At the PET-MAD-S 1.6 (machine-learned potential) level, Pt8Ge (No. 139) (remark: without LO-TO splitting) shows a highest Γ-point phonon frequency of 171 cm-1.